DFT results

amorphous In-Zn oxide (In:Zn = 5:1), In atom (with a share of the trapped electrons; neighbours O at 2.10, 2.25, 2.25, 2.44 and 2.44 Å; nearest metal In at 2.78 Å; 3.85 Å from the defect) at interstitial H (charge -1; as a hydroxyl; nearest metals In at 2.7 Å, In at 2.7 Å, In at 2.9 Å, In at 3.3 Å and In at 3.3 Å); r2SCAN (remark: not checked against measurements; a learned potential made the glass; metals trap two of the electrons, and in HSE06 such forms are almost never as stable as charge +1; includes a lasting rearrangement of the glass; without the cell's charged background, about 0.2 eV higher per unit of positive charge; with the core hole its sign may differ); In 1s XPS binding energy shift (initial-state approximation) referenced to the mean of all In sites in the defect-free film 0.35 eV; initial-state In 1s core-level binding energy shift relative to the same atom in the defect-free structure 0.07 eV